{"compound": "BaPdSn3", "space_group": "#107", "method": "r2SCAN", "energy of formation [eV/atom]": -0.68}
{"compound": "ordered Sc0.625Al0.375N", "space_group": "#99", "system": "neutral missing Al atom (site 2 of 2), 32-atom cell, μ_i = μ_i(pure element)", "method": "SevenNet-l3i5 (machine-learned potential)", "defect formation energy [eV]": 5.79}
{"compound": "AgBC4N4", "space_group": "#215", "system": "substitutional Mo impurity at the Ag site, site fraction 1/4", "method": "PBEsol", "net spin moment of the cell [μB]": 1, "largest spin moment on one atom [μB]": 0.237}
{"compound": "As4BeCdSi2", "space_group": "#82", "method": "HSE06", "calculated widest gap near the Fermi level [eV]": 1.826, "calculated gap between filled and empty levels [eV]": 1.826}
{"compound": "Ag2NiO2Se2Sr2(100) surface", "space_group": "#139", "system": "7.9 Å thick film", "method": "HISS", "remark": "doubtful", "calculated band gap [eV]": 1.02}
{"compound": "TiNbCo5Al", "space_group": "P4/mmm", "method": "r2SCAN", "density of states within about 0.4 eV of the Fermi level [states/eV per atom]": 0.439, "spin polarisation near the Fermi level [%]": -10.72, "largest spin moment on one atom [μB]": 1.270}
{"compound": "ClHNiO(010) surface", "space_group": "#160", "system": "6.5 Å thick film", "method": "HISS", "remark": "doubtful: the result may have an error that comes from the set-up or the analysis", "largest spin moment on one atom [μB]": 1.737}
{"compound": "ordered Sn0.4Si0.6", "space_group": "#119", "system": "neutral missing Si atom (site 3 of 3), 30-atom host supercell", "method": "r2SCAN", "mean outward shift of the defect site's first shell of neighbours [Å]": -0.287, "largest shift of a host atom [Å]": 0.319}
{"compound": "ordered Ga0.8Al0.2As0.2Sb0.8", "space_group": "#8", "method": "PBEsol", "energy of formation [eV/atom]": -0.15}
{"compound": "Ba3RhC3N3", "space_group": "P63/m", "system": "(0001) surface, 5.7 Å film", "method": "vdW-DF-cx", "electron affinity [eV]": 0.89}
{"compound": "Cd2Th(10-11) surface", "space_group": "#191", "system": "15.9 Å thick film", "method": "HSE06", "calculated band gap [eV]": 0.00}
{"compound": "scheelite-type BaO4W(001) surface", "system": "12.5 Å thick film", "method": "HSE06@PBE", "electron affinity [eV]": 1.72}